We ran r²SCAN on CoPd3Al6 (P3m1) and found that its unscreened free-electron (Drude) plasma energy is 5.30 eV, its lowest bare plasma energy over all polarisations is 4.18 eV, its lowest plasmon energy ħω_pl is 17.13 eV, its solar energy absorption of an opaque layer is 43 %, its T$_{vis}$ of a 10 nm film is 33 % and its width of the hyperbolic region is 0.00 eV.
We ran r²SCAN on PdNiLaGe$_2$ (I$\bar{4}$m2) and found that its unscreened free-electron (Drude) plasma energy is 4.69 eV, its lowest bare plasma energy over all polarisations is 4.18 eV, its lowest plasmon energy ħω_pl is 14.30 eV, its solar energy absorption of an opaque layer is 46 %, its T$_{vis}$ of a 10 nm film is 34 % and its width of the hyperbolic region is 0.00 eV.
When Zn$_3$Pd$_2$Ca$_4$ (C2/m) is calculated with r²SCAN, the unscreened free-electron (Drude) plasma energy is 3.70 eV, the lowest bare plasma energy over all polarisations is 3.15 eV, the lowest plasmon energy ħω_pl is 10.28 eV, the Q$_{LSP}$ (−ε′/ε″) at 633 nm is 1.2, the solar energy absorption of an opaque layer is 32 % and the T$_{vis}$ of a 10 nm film is 46 %.
We ran r²SCAN on Ga$_2$PtY (Cmcm) and found that its unscreened free-electron (Drude) plasma energy is 4.36 eV, its lowest bare plasma energy over all polarisations is 3.85 eV, its lowest plasmon energy ħω_pl is 14.32 eV, its solar energy absorption of an opaque layer is 45 %, its T$_{vis}$ of a 10 nm film is 24 % and its width of the hyperbolic region is 0.00 eV.